Computed values

SevenNet-0 (machine-learned potential) predicts that CaCH2O3Cl in C2/m has a formation enthalpy of -1.74 eV atom⁻¹.

PBE predicts that Y₂Sc₂InN₅ in R3m has a hole effective mass (harmonic mean over directions) of 0.421 m_e.